First-principles data

DFT-PBE run on orthorhombic WGeSi [Cmcm], (001) face, 11.6 Å film finished: density of states within about 0.2 eV of the Fermi level = 0.626 states/eV per atom